Calculated properties

low-cristobalite SiO2(101) carrying 4.9 single silanol (≡Si–OH) sites per nm², etch step (*NH)2(*O)SiF + HF(g) → (*NH)2SiF2 + *OH (HF breaking the Si-O back bond; NH in place of two of the site's O neighbours), 1.63 nm² cell by RPBE//r²SCAN+rVV10 (remark: not checked against measurements) -> reactant adsorption energy (negative if bound) -0.37 eV, reaction energy ΔEr (product relative to isolated reactants) 0.15 eV, reaction energy at the most favourable site found (product relative to separated reactants) 0.10 eV
otherwise H-covered Si(001)-2×1, reaction SiHCl3(g) → SiCl3* + H* (dissociative adsorption; SiCl3 goes to the Si atom and H to the Ge atom) at the two atoms of one dimer (bare Si and bare Ge), 2.36 nm² cell by r²SCAN+rVV10 (remark: not checked against measurements) -> adsorption energy before reaction (negative if bound) -0.39 eV, ΔE_rxn from the separated reactants to the product -2.19 eV
H-covered Ge(110), reaction SiHCl3(g) + H* → SiHCl2* + HCl(g) (exchange with a surface group; the two bonds swap partners) at a surface Ge atom, 1.36 nm² cell by ωB97M-V//r²SCAN+rVV10 with a CCSD(T) cluster correction (remark: not checked against measurements) -> adsorption energy before reaction (negative if bound) -0.31 eV, E_rxn (separated products vs. separated reactants) 0.57 eV, E(adsorbed products) − E(separated reactants), before desorption 0.35 eV, energy needed to release the adsorbed product into the gas phase 0.22 eV
hydrogen-covered AlN(000-1), reaction In(CH3)3(g) + H* → In(CH3)2* + CH4(g) (exchange with a surface group; the molecule's C atom bonds to the surface group's H atom, and the rest of the molecule stays on the surface) at a surface N atom, H on three top atoms in four, 1.00 nm² cell by r²SCAN+rVV10 (remark: not checked against measurements) -> adsorption energy before reaction (negative if bound) -1.76 eV, E_rxn (separated products vs. separated reactants) -1.33 eV, E(adsorbed products) − E(separated reactants), before desorption -1.53 eV, energy needed to release the adsorbed product into the gas phase 0.20 eV
H/Si(001)-(2×1), H-covered everywhere but the reaction site, reaction SiH3Cl(g) → SiH3* + Cl* (dissociative adsorption) at neighbouring atoms of two dimers in one row (bare Si and bare Si), 2.36 nm² cell by RPBE//r²SCAN+rVV10 (remark: not checked against measurements) -> adsorption energy before reaction (negative if bound) 0.23 eV, ΔE_rxn from the separated reactants to the product -2.03 eV
clean InN(10-10), reaction SiH4(g) → SiH3* + H* (dissociative adsorption; SiH3 goes to the N atom and H to the In atom) at two bonded surface atoms (bare In and bare N), 1.61 nm² cell by RPBE//r²SCAN+rVV10 (remark: not checked against measurements) -> adsorption energy before reaction (negative if bound) 0.07 eV, ΔE_rxn from the separated reactants to the product -1.73 eV
amorphous Si3N4 with NH2 and NH surface densities of 4.3 and 4.3 nm⁻², etch step (*N)3Si(NH2) + H2O(g) → (*N)2Si(NH2)(OH) + *NH (H2O breaking the Si-N back bond), at the Si that starts bonded to N at 1.73, N at 1.73, N at 1.79 and N at 1.79 Å, whose 1.79 Å bond breaks, 1.16 nm² cell by HSE06-D3(BJ)//r²SCAN+rVV10 (remark: not checked against measurements; one patch of a glass that a learned potential made; one site of one small amorphous model; the surface is metastable, as it has a lower form) -> reactant adsorption energy (negative if bound) -0.70 eV, reaction energy at the most favourable site found (product relative to separated reactants) -1.56 eV
fluorine-passivated wurtzite ZnO(10-10) with 11.9 fluorine atoms per nm², ligand transfer F* + SiHCl(CH3)2 → Cl* + SiHF(CH3)2, which hands Cl to a top Zn atom (originally bonded to 4 F and 1 O), 1.34 nm² cell by rev-vdW-DF2//r²SCAN+rVV10 (remark: not checked against measurements; the surface is metastable, as it has a lower form) -> adsorption energy before reaction (negative if bound) -0.43 eV, reaction energy at infinite separation of both reactants and products -0.89 eV, energy of the adsorbed products relative to the separated reactants, before desorption -0.80 eV, energy of the desorbed gaseous product relative to its adsorbed state -0.08 eV
hydroxylated monoclinic ZrO2(-111), with 2.3 terminal OH, 2.3 bridging OH and 2.3 H2O per nm², reaction O-H* + SiMe3(NMe2) → O-SiMe3* + HNMe2 (first ligand exchange), 1.33 nm² cell by rev-vdW-DF2//r²SCAN+rVV10 (remark: not checked against measurements) -> reactant adsorption energy (negative if bound) -0.70 eV, energy of reaction ΔEr (reactants and products both separated) -0.60 eV, ΔE_rxn (separated reactants → separated products, best site found) -0.78 eV, energy of reaction with all products still adsorbed, relative to the isolated reactants -1.13 eV, energy change on desorption of the product molecule (adsorbed → gas) 0.53 eV
clean GaN(10-10), reaction N2H4(g) → NH2* + NH2* (dissociative adsorption; NH2 goes to the Ga atom and NH2 to the N atom) at two top atoms that surface each other across a trough (bare Ga and bare N), 1.32 nm² cell by rev-vdW-DF2//r²SCAN+rVV10 (remark: not checked against measurements) -> adsorption energy before reaction (negative if bound) -2.01 eV, ΔE_rxn from the separated reactants to the product -1.56 eV